Simulation summary

r²SCAN run on orthorhombic Ga2Nb (No. 62) finished: interband ε2 (3 eV) = 17, interband ε2 (5 eV) = 15